At the DFT (r2SCAN) level, lithium closo-decaborate (Li₂B₁₀H₁₀) in P6₄22, no. 181 shows an elastic shear modulus of 8.6 GPa, an elastic modulus of 22.3 GPa, a transverse contraction ratio of 0.30, a crystal density of 1.05 g/cm^3, a bulk modulus −V(∂P/∂V) of 17.8 GPa and a universal elastic anisotropy index of 0.60.
At the DFT (r2SCAN) level, Mg2Ir in I4/mmm shows a CIE L* of 76, a CIELAB a* of 1, a CIELAB b* (+ yellow, − blue) of 6 and a colour coordinate C* (CIELAB) of 6.
According to DFT (r2SCAN), Sr₂PtIrO₆ in C2/m, no. 12 has an Ir spin moment magnitude (with SOC) of 0.88 Bohr magnetons.
At the DFT (r2SCAN) level, ErNi₄As₂ in P4₂/mnm, no. 136 shows a distance between the nearest nickel and arsenic atoms of 2.37 Å and a distance between the nearest erbium and arsenic atoms of 2.86 Å.
According to DFT (r2SCAN), Na₃H₂F in P-3m1, no. 164 has a m*_DOS (electrons) of 0.57 m0, an electron effective density of states (Nc) at 300 K of 1.1e+19 per cm³, a splitting between the lowest and second-lowest conduction bands of 3.63 eV, a hole mass of 3.6 m0, a hole DOS mass m_dh of 13 m0 and an effective density of states at the valence band edge at 300 K of 1.1e+21 per cm³.
At the DFT (r2SCAN) level, Hf₂Ni₉Te in P4/mmm, no. 123 shows a N_5d(E_F) of Hf in states/(eV·Hf atom) of 0.12, a N_3d(E_F) of Ni in states/(eV·Ni atom) of 0.37, a N_5s(E_F) of Te in states/(eV·Te atom) of 0.020 and a N_5p(E_F) of Te in states/(eV·Te atom) of 0.59.
At the DFT (r2SCAN) level, BaAuGa₃ in Cmcm, no. 63 shows a product of resistivity and electron mean free path along the least favourable axis of 21.4 ×10⁻¹⁶ Ω m².
According to DFT (r2SCAN), AgInF6 in R-3 has a bulk modulus K of 32 GPa.
According to hybrid DFT (HSE06), Tl₂MgUSe₄ in P2/m, no. 10 has a calculated minimum direct band gap of 1.86 eV.
According to r2SCAN+rVV10, WMo₃Se₈ in P-6m2, no. 187 has a main component V_zz of the EFG tensor at W of -17.5 ×10²¹ V/m² and a η of the EFG at W of 0.00.
According to r2SCAN + SOC, SrAgSeBr in R-3m, no. 166 has a band gap E_g including spin-orbit coupling (r2SCAN) of 1.87 eV.
According to DFT (r2SCAN), copper pyrovanadate (Cu₂V₂O₇) in P-1, no. 2 has a convex hull distance ΔE_hull of 6 meV per atom, a cohesive energy per atom of 5.25 eV/atom and a crystal density of 4.24 g/cm^3. In experiments on Cu2V2O7 (β (ziesite), C2/c), the density is 3.869 g/cm³ (calculated from X-ray cell).